Calculated properties

- In₃AlAs₄ in P-43m, No. 215, Ta interstitial defect (Taᵢ), ordered alloy: r2SCAN+rVV10 shortest Ta–As separation, defect charge +5 2.49 Å, shortest Ta–As separation, defect charge +4 2.53 Å, shortest Ta–As separation, defect charge +3 2.55 Å, shortest Ta–Al separation, defect charge +1 2.79 Å
- CuAu-ordered GaAlAs₂ in P-4m2, No. 115, Ta replacing Ga (Ta_Ga), ordered alloy: HSE06 hybrid DFT shortest Ta–As separation, defect charge +2 2.47 Å, Δr(Ta) from the lattice site, q = +2 0.04 Å, shortest Ta–As separation, defect charge +1 2.50 Å, Δr(Ta) from the lattice site, q = +1 0.01 Å, shortest Ta–As separation, defect charge 0 2.52 Å, Δr(Ta) from the lattice site, q = 0 0.01 Å